Crystal & Symmetry & Method & Remark & Result \\
\hline
cubic Ir1 Pt1 Sr2 Zn6 & Fm3̄m & r²SCAN & - & plasma frequency 4.00 eV; √⟨v_F²⟩ 8.70 ×10⁵ m/s; bulk resistivity × electron mean free path 28.8 ×10⁻¹⁶ Ω m² \\
triclinic Ca1 Mn3 O15 Si5 Zn1 & P1̄ & r2SCAN+U & - & ΔH_f -2.82 eV per atom \\
Co4RhAl5 & P4/mmm & r²SCAN & - & largest sphere-integrated spin magnetic moment 0.61 μ_B \\
tetragonal Mg1 Ta1 Zn2 & P4/mmm & r²SCAN & - & Ta 5d PDOS at E_F (states/eV/Ta atom) 0.67; Zn 3d PDOS at E_F (states/eV/Zn atom) 0.008 \\
Ca9In4H & I4/m & r²SCAN & - & lightness (L*) 79; CIE 1976 a* coordinate 1; CIELAB b* 6; CIELAB chroma 6 \\
trigonal In1 K3 Np2 O9 & P3̄m1 & r2SCAN+U & - & size of the spin moment per neptunium atom with spin-orbit interaction included 0.98 μ_B \\
orthorhombic Mn1 Ni1 P2 & Pmc2₁ & r²SCAN & - & plasma frequency 2.40 eV; √⟨v_F²⟩ 2.75 ×10⁵ m/s; bulk resistivity × electron mean free path 25.1 ×10⁻¹⁶ Ω m²; lowest plasma frequency ω_p 1.41 eV; maximum plasma frequency 2.97 eV; product of resistivity and electron mean free path along the most favourable axis 16.1 ×10⁻¹⁶ Ω m² \\
orthorhombic Al3 La1 & Cmcm & r²SCAN & - & resistivity–mean free path product along the worst axis 59.6 ×10⁻¹⁶ Ω m² \\
C10H6Cl4CuF2N2 & P-1 & r2SCAN+rVV10 & - & energy above the ground-state hull 272 meV per atom; cohesive energy (E_coh) 4.77 eV per atom; ρ_calc 2.03 g/cm^3 \\
orthorhombic F5 H8 N2 Ti1 & Pnma & r2SCAN+U+rVV10 & - & average Bader charge of N -1.16 e; average Bader charge of H 0.51 e; average Bader charge of Ti 2.19 e; average Bader charge of F -0.79 e \\
monoclinic Ba1 S4 Sb2 & P2₁/c & r2SCAN+rVV10 & - & stiffness matrix element C44 19.7 GPa; stiffness matrix element C55 16.9 GPa; stiffness matrix element C66 21.2 GPa; stiffness matrix element C15 -1.8 GPa; stiffness matrix element C25 -1.0 GPa; stiffness matrix element C35 -4.0 GPa \\
tetragonal I2 Np1 O2 Pr1 & P4mm & r2SCAN+rVV10 & - & m_n* parallel to the (001) plane 8.0 m_e; conduction-band effective mass along c 22 m_e \\
trigonal Ho2 Lu1 N3 & P3̄m1 & HSE & 4f levels left out & calculated E_g^dir 1.43 eV \\
monoclinic Dy1 Na2 Te4 Tm1 & P2/m & r2SCAN+rVV10 & 4f levels left out & energy above the ground-state hull 0.0 meV per atom; ρ_calc 6.02 g/cm^3; formation energy per atom including spin-orbit coupling -1.542 eV per atom \\
monoclinic Br4 I2 Pd1 Tl2 & C2/m & r2SCAN+rVV10 & - & occupied I 5p band center relative to the valence band maximum -1.51 eV; Br 4p PDOS per atom integrated over occupied states 5.3; occupied Br 4p band center relative to the valence band maximum -2.11 eV \\
tetragonal Cd2 Ge1 P4 Si1 & I4̄ & r²SCAN & - & stiffness matrix element C11 120 GPa; stiffness matrix element C12 56.1 GPa; stiffness matrix element C13 62.4 GPa; stiffness matrix element C33 104 GPa; stiffness matrix element C44 54.9 GPa; stiffness matrix element C66 51.8 GPa \\